MgZr2Pt in P4mm, neutral Zr vacancy (13-fold site), 32-atom cell, from the pure elements
functional: PET-MAD-S 1.6 (machine-learned potential)
E_form: 3.05 eV